Computed values

the tetragonal Ti5NbCo4(110) surface (P4/mmm, tetragonal) (4.2 Å film) was studied in GGA-PBEsol, where its net spin moment equals 0.00 μ_B/atom.